Computed values

compound & symmetry & case & method & remark & result & expt. \\
\hline
CoNiGeSi & Pmn2_1, #31 & - & revTPSS & - & density of electronic states g(E) within roughly 0.2 eV on either side of the Fermi level 0.318 states/eV per atom & - \\
RbKRhF6 & F-43m, #216 & -1.5% uniaxial strain parallel to [001] & DFT (PBE) & - & density of electronic states g(E) within roughly 0.2 eV on either side of the Fermi level 0.799 states/eV per atom; spin polarisation of the electronic states near the Fermi level -99.55 %; largest local spin magnetic moment μ_spin 0.678 Bohr magnetons & - \\
Sn2Si3Ge5 & Cm & - & DFT (PBEsol) & doubtful & density of electronic states g(E) within roughly 0.2 eV on either side of the Fermi level 0.024 states/eV per atom & - \\
PtCo2Ge6 & Immm & - & DFT (PBEsol) & - & density of electronic states g(E) within roughly 0.2 eV on either side of the Fermi level 0.324 states/eV per atom & - \\
W3Mo3PtAg & Pmmm & - & DFT-LDA & - & density of electronic states g(E) within roughly 0.2 eV on either side of the Fermi level 0.652 states/eV per atom & - \\
L12 Pt3Al & - & - & DFT (r2SCAN) & - & density of electronic states g(E) within roughly 0.2 eV on either side of the Fermi level 0.652 states/eV per atom; ⟨v_F⟩ 3.983 10⁵ m/s & - \\
Nb2CN & P4/mmm, #123 & strained +1.5% in shear between [001] and [110] & r2SCAN+rVV10 & doubtful: the differences between the cells may be largely numerical noise or rounding & density of electronic states g(E) within roughly 0.2 eV on either side of the Fermi level 0.432 states/eV per atom & - \\
ZrNi4Pd & F-43m & - & DFT (PBE) & - & density of electronic states g(E) within roughly 0.2 eV on either side of the Fermi level 1.049 states/eV per atom & - \\
MoAg & Cmmm & +3% uniaxial strain along [100] & DFT (PBEsol) & - & density of electronic states g(E) within roughly 0.2 eV on either side of the Fermi level 0.699 states/eV per atom; ⟨v_F⟩ 5.571 10⁵ m/s & - \\
MgAgAs-type ErNiSb & - & biaxial ε_∥ = -1.5%, (001) plane & DFT (r2SCAN) & doubtful & density of electronic states g(E) within roughly 0.2 eV on either side of the Fermi level 2.003 states/eV per atom & - \\
CrVBi2 & P-3m1, #164 & - & DFT (PBEsol) & - & density of electronic states g(E) within roughly 0.2 eV on either side of the Fermi level 0.920 states/eV per atom; spin polarisation of the electronic states near the Fermi level 57.18 %; largest local spin magnetic moment μ_spin 2.981 Bohr magnetons & - \\
WAlN2 & P3m1 & +3% biaxial strain in the (0001) plane & DFT (r2SCAN) & - & density of electronic states g(E) within roughly 0.2 eV on either side of the Fermi level 0.715 states/eV per atom; ⟨v_F⟩ 2.243 10⁵ m/s & - \\
InB3N2P2 & P3m1, #156 & - & DFT-LDA & - & density of electronic states g(E) within roughly 0.2 eV on either side of the Fermi level 0.219 states/eV per atom & - \\
MgLi6Zn & P4/mmm, #123 & - & LAK & - & density of electronic states g(E) within roughly 0.2 eV on either side of the Fermi level 0.391 states/eV per atom & - \\
WC-type NbN & - & - & DFT (PBE) & - & density of electronic states g(E) within roughly 0.2 eV on either side of the Fermi level 0.113 states/eV per atom; G_H 213.9 GPa; polycrystalline Young's modulus (Hill) 523.1 GPa; C11 567.6 GPa; C12 205.4 GPa; C13 132.3 GPa & NbN (phase not stated): shear modulus 156 GPa (isotropic average); NbN (ε, hexagonal, P63/mmc): Young's modulus 480 GPa \\
SnPbGe2 & P-4m2, #115 & - & LAK & - & density of electronic states g(E) within roughly 0.2 eV on either side of the Fermi level 0.085 states/eV per atom & - \\
Al4NAsSb2 & R3m, #160 & lattice fixed to that of Ga4NAsSb2 & DFT-LDA & - & density of electronic states g(E) within roughly 0.2 eV on either side of the Fermi level 0.190 states/eV per atom & - \\
PtSb & P63/mmc & on the lattice of NiSb & AM05 & - & density of electronic states g(E) within roughly 0.2 eV on either side of the Fermi level 0.325 states/eV per atom; ⟨v_F⟩ 8.577 10⁵ m/s & - \\
NbMoS2Se2 & P-6m2, #187 & - & DFT (PBE) & - & density of electronic states g(E) within roughly 0.2 eV on either side of the Fermi level 0.497 states/eV per atom & - \\
FeBr2 & P-3m1, #164 & lattice fixed to that of FeCl2 & PW91 & - & density of electronic states g(E) within roughly 0.2 eV on either side of the Fermi level 0.684 states/eV per atom; ⟨v_F⟩ 1.651 10⁵ m/s; spin polarisation of the electronic states near the Fermi level -99.99 %; largest local spin magnetic moment μ_spin 3.492 Bohr magnetons & unstrained FeBr2 (hexagonal, P-3m1): ordered moment 4.4 μB (for Fe, neutron diffraction) \\
CsKWF6 & F-43m, #216 & - & DFT-LDA & - & density of electronic states g(E) within roughly 0.2 eV on either side of the Fermi level 1.618 states/eV per atom & - \\
SnMoS4 & Cm & - & PBE+D3(BJ) & - & density of electronic states g(E) within roughly 0.2 eV on either side of the Fermi level 0.332 states/eV per atom & - \\
LiO8 & C2/m, #12 & biaxial ε_∥ = -1%, (001) plane & DFT-LDA & - & density of electronic states g(E) within roughly 0.2 eV on either side of the Fermi level 0.321 states/eV per atom & - \\
CdHgAsCl & R3m & at 1 GPa & RPBE & - & density of electronic states g(E) within roughly 0.2 eV on either side of the Fermi level 0.134 states/eV per atom & - \\